Calculated properties

PET-OMAD-S (machine-learned potential) gives ordered Hg0.5Zn0.5S0.5Se0.5 (P3m1) (remark: without LO-TO splitting) a maximum zone-center phonon frequency (no LO-TO splitting) of 310 cm-1.